{"compound": "pair of neutral Ca and Y atoms in vacuum", "system": "lowest electronic state found, head-on collision, by centre-of-mass energy", "method": "scalar-relativistic ωB97M-V", "remark": "not checked against measurements", "minimum approach distance at an energy of 1 eV [Å]": 2.563, "minimum approach distance at an energy of 3 eV [Å]": 2.127, "minimum approach distance at an energy of 10 eV [Å]": 1.727, "minimum approach distance at an energy of 30 eV [Å]": 1.409, "minimum approach distance at an energy of 100 eV [Å]": 1.081, "minimum approach distance at an energy of 300 eV [Å]": 0.818}
{"compound": "pair of neutral Li and Hf atoms in vacuum", "system": "lowest electronic state found, head-on collision, by centre-of-mass energy", "method": "scalar-relativistic Hartree-Fock", "remark": "not checked against measurements", "minimum approach distance at an energy of 300 eV [Å]": 0.530, "minimum approach distance at an energy of 1000 eV [Å]": 0.3452, "minimum approach distance at an energy of 3000 eV [Å]": 0.2174}
{"compound": "pair of neutral S and Zr atoms in vacuum", "system": "lowest electronic state found, head-on collision, by centre-of-mass energy", "method": "scalar-relativistic CCSD(T)", "remark": "not checked against measurements", "minimum approach distance at an energy of 3000 eV [Å]": 0.3607}
{"compound": "pair of neutral Si and Ar atoms in vacuum", "system": "lowest electronic state found, head-on collision, by centre-of-mass energy", "method": "scalar-relativistic PBE0", "remark": "not checked against measurements", "minimum approach distance at an energy of 1000 eV [Å]": 0.4271, "minimum approach distance at an energy of 3000 eV [Å]": 0.2619}
{"compound": "pair of neutral Na and Ru atoms in vacuum", "system": "lowest electronic state found, head-on collision, by centre-of-mass energy", "method": "scalar-relativistic MP2", "remark": "not checked against measurements", "minimum approach distance at an energy of 1 eV [Å]": 1.954, "minimum approach distance at an energy of 3 eV [Å]": 1.770, "minimum approach distance at an energy of 10 eV [Å]": 1.484, "minimum approach distance at an energy of 30 eV [Å]": 1.230, "minimum approach distance at an energy of 100 eV [Å]": 0.955, "minimum approach distance at an energy of 300 eV [Å]": 0.708}
{"compound": "pair of neutral Mn and Br atoms in vacuum", "system": "lowest electronic state found, head-on collision, by centre-of-mass energy", "method": "scalar-relativistic CCSD(T)", "remark": "not checked against measurements", "minimum approach distance at an energy of 30 eV [Å]": 1.294, "minimum approach distance at an energy of 300 eV [Å]": 0.796, "minimum approach distance at an energy of 1000 eV [Å]": 0.561}
{"compound": "pair of neutral Li and Lu atoms in vacuum", "system": "lowest electronic state found, head-on collision, by centre-of-mass energy", "method": "scalar-relativistic r2SCAN", "remark": "not checked against measurements", "minimum approach distance at an energy of 1000 eV [Å]": 0.3437, "minimum approach distance at an energy of 3000 eV [Å]": 0.2168}
{"compound": "pair of neutral Os and Bi atoms in vacuum", "system": "lowest electronic state found, head-on collision, by centre-of-mass energy", "method": "scalar-relativistic ωB97M-V", "remark": "not checked against measurements; lacks spin-orbit coupling, which matters here", "minimum approach distance at an energy of 1 eV [Å]": 2.049, "minimum approach distance at an energy of 3 eV [Å]": 1.959, "minimum approach distance at an energy of 10 eV [Å]": 1.797, "minimum approach distance at an energy of 30 eV [Å]": 1.588, "minimum approach distance at an energy of 100 eV [Å]": 1.308}
{"compound": "pair of neutral Zr and Bi atoms in vacuum", "system": "lowest electronic state found, head-on collision, by centre-of-mass energy", "method": "scalar-relativistic CCSD(T)", "remark": "not checked against measurements; lacks spin-orbit coupling, which matters here", "minimum approach distance at an energy of 30 eV [Å]": 1.593, "minimum approach distance at an energy of 100 eV [Å]": 1.277, "minimum approach distance at an energy of 300 eV [Å]": 1.001}
{"compound": "an isolated pair of neutral Kr and Cd atoms", "system": "lowest electronic state found, head-on collision, by centre-of-mass energy", "method": "scalar-relativistic CCSD(T)", "remark": "not checked against measurements", "minimum approach distance at an energy of 1 eV [Å]": 2.572, "minimum approach distance at an energy of 3 eV [Å]": 2.187, "minimum approach distance at an energy of 10 eV [Å]": 1.801, "minimum approach distance at an energy of 30 eV [Å]": 1.484, "minimum approach distance at an energy of 100 eV [Å]": 1.167, "minimum approach distance at an energy of 300 eV [Å]": 0.918}
{"compound": "pair of neutral H and S atoms in vacuum", "system": "lowest electronic state found, head-on collision, by centre-of-mass energy", "method": "scalar-relativistic r2SCAN", "remark": "not checked against measurements", "minimum approach distance at an energy of 1 eV [Å]": 0.936, "minimum approach distance at an energy of 3 eV [Å]": 0.885, "minimum approach distance at an energy of 10 eV [Å]": 0.774, "minimum approach distance at an energy of 30 eV [Å]": 0.618, "minimum approach distance at an energy of 100 eV [Å]": 0.4106, "minimum approach distance at an energy of 300 eV [Å]": 0.2359}
{"compound": "pair of neutral Na and Bi atoms in vacuum", "system": "lowest electronic state found, head-on collision, by centre-of-mass energy", "method": "scalar-relativistic Hartree-Fock", "remark": "not checked against measurements; lacks spin-orbit coupling, which matters here", "minimum approach distance at an energy of 1 eV [Å]": 2.367, "minimum approach distance at an energy of 3 eV [Å]": 2.091, "minimum approach distance at an energy of 10 eV [Å]": 1.696, "minimum approach distance at an energy of 30 eV [Å]": 1.358, "minimum approach distance at an energy of 100 eV [Å]": 1.053, "minimum approach distance at an energy of 300 eV [Å]": 0.801}
{"compound": "pair of neutral In and Sb atoms in vacuum", "system": "lowest electronic state found, head-on collision, by centre-of-mass energy", "method": "scalar-relativistic ωB97M-V", "remark": "not checked against measurements", "minimum approach distance at an energy of 1 eV [Å]": 2.136, "minimum approach distance at an energy of 3 eV [Å]": 1.997, "minimum approach distance at an energy of 10 eV [Å]": 1.765, "minimum approach distance at an energy of 30 eV [Å]": 1.515, "minimum approach distance at an energy of 100 eV [Å]": 1.236, "minimum approach distance at an energy of 300 eV [Å]": 0.992}
{"compound": "pair of neutral Si and Co atoms in vacuum", "system": "lowest electronic state found, head-on collision, by centre-of-mass energy", "method": "scalar-relativistic Hartree-Fock", "remark": "not checked against measurements", "minimum approach distance at an energy of 1000 eV [Å]": 0.4544, "minimum approach distance at an energy of 3000 eV [Å]": 0.3006}
{"compound": "pair of neutral O and Pt atoms in vacuum", "system": "lowest electronic state found, head-on collision, by centre-of-mass energy", "method": "scalar-relativistic Hartree-Fock", "remark": "not checked against measurements", "minimum approach distance at an energy of 300 eV [Å]": 0.689, "minimum approach distance at an energy of 1000 eV [Å]": 0.490, "minimum approach distance at an energy of 3000 eV [Å]": 0.3317}
{"compound": "an isolated pair of neutral Y and Pb atoms", "system": "lowest electronic state found, head-on collision, by centre-of-mass energy", "method": "scalar-relativistic Hartree-Fock", "remark": "not checked against measurements; lacks spin-orbit coupling, which matters here", "minimum approach distance at an energy of 1 eV [Å]": 2.388, "minimum approach distance at an energy of 3 eV [Å]": 2.230, "minimum approach distance at an energy of 10 eV [Å]": 1.912, "minimum approach distance at an energy of 30 eV [Å]": 1.608, "minimum approach distance at an energy of 100 eV [Å]": 1.272}
{"compound": "pair of neutral Ni and Pt atoms in vacuum", "system": "lowest electronic state found, head-on collision, by centre-of-mass energy", "method": "scalar-relativistic r2SCAN", "remark": "not checked against measurements", "minimum approach distance at an energy of 300 eV [Å]": 0.868, "minimum approach distance at an energy of 1000 eV [Å]": 0.654, "minimum approach distance at an energy of 3000 eV [Å]": 0.4801}
{"compound": "pair of neutral Pd and Cs atoms in vacuum", "system": "lowest electronic state found, head-on collision, by centre-of-mass energy", "method": "scalar-relativistic MP2", "remark": "not checked against measurements; less sure, as one determinant describes the pair poorly", "minimum approach distance at an energy of 1000 eV [Å]": 0.726}
{"compound": "pair of neutral Sn and Ba atoms in vacuum", "system": "lowest electronic state found, head-on collision, by centre-of-mass energy", "method": "scalar-relativistic MP2", "remark": "not checked against measurements", "minimum approach distance at an energy of 1000 eV [Å]": 0.744, "minimum approach distance at an energy of 3000 eV [Å]": 0.535}
{"compound": "pair of neutral Ar and Ta atoms in vacuum", "system": "lowest electronic state found, head-on collision, by centre-of-mass energy", "method": "scalar-relativistic PBE0", "remark": "not checked against measurements", "minimum approach distance at an energy of 300 eV [Å]": 0.834, "minimum approach distance at an energy of 1000 eV [Å]": 0.595, "minimum approach distance at an energy of 3000 eV [Å]": 0.4221}
{"compound": "pair of neutral Fe and Se atoms in vacuum", "system": "lowest electronic state found, head-on collision, by centre-of-mass energy", "method": "scalar-relativistic MP2", "remark": "not checked against measurements; far from CCSD(T), as second order isn't enough", "minimum approach distance at an energy of 10 eV [Å]": 1.440, "minimum approach distance at an energy of 30 eV [Å]": 1.237}
{"compound": "an isolated pair of neutral Mg and Ge atoms", "system": "lowest electronic state found, head-on collision, by centre-of-mass energy", "method": "scalar-relativistic PBE0", "remark": "not checked against measurements", "minimum approach distance at an energy of 1 eV [Å]": 1.944, "minimum approach distance at an energy of 3 eV [Å]": 1.786, "minimum approach distance at an energy of 10 eV [Å]": 1.509, "minimum approach distance at an energy of 30 eV [Å]": 1.192, "minimum approach distance at an energy of 100 eV [Å]": 0.897, "minimum approach distance at an energy of 300 eV [Å]": 0.680}
{"compound": "pair of neutral Ge and Os atoms in vacuum", "system": "lowest electronic state found, head-on collision, by centre-of-mass energy", "method": "scalar-relativistic CCSD(T)", "remark": "not checked against measurements; lacks spin-orbit coupling, which matters here", "minimum approach distance at an energy of 1 eV [Å]": 1.757, "minimum approach distance at an energy of 3 eV [Å]": 1.700, "minimum approach distance at an energy of 10 eV [Å]": 1.571, "minimum approach distance at an energy of 100 eV [Å]": 1.127}
{"compound": "pair of neutral F and Ca atoms in vacuum", "system": "lowest electronic state found, head-on collision, by centre-of-mass energy", "method": "scalar-relativistic r2SCAN", "remark": "not checked against measurements", "minimum approach distance at an energy of 1000 eV [Å]": 0.3715, "minimum approach distance at an energy of 3000 eV [Å]": 0.2277}